Calculated properties

r²SCAN predicts that Hg$_2$SnF$_6$ (space group #148) has a total magnetic moment per atom of 0.0 μB/atom.